compound & case & functional & remark & emission width at 0 K (hole capture at charge 0) [eV] \\
\hline
baddeleyite-type hafnium oxide & Au interstitial, spin-polarized, total moment 0 μB at charge state +1 and 1 μB at charge state 0 & DD-r2SCAN & one charge is never the lowest (negative U); the host also self-traps holes; such values missed their lab check & 0.52 \\